Simulation summary

- OH-terminated amorphous SiO$_{2}$ (4.1 OH nm⁻²), (cyclopentadienyl)tris(dimethylamido)hafnium adsorbed on a full inhibitor layer of butylphosphonic acid (bound by BuPO3H2 + OH* → PC4H10O3* + H2O; 3.4 per nm²), less one molecule per cell,, 1.45 nm² cell, gas at 10 Pa: transition-state theory on optB88-vdW//r2SCAN+rVV10 (remark: not checked against measurements; one patch of a glass that a learned potential made; the slab has a lower form; with estimated vibrations) log10 of the equilibrium fractional coverage by the intact molecule, ignoring reactions (250 °C) -2.6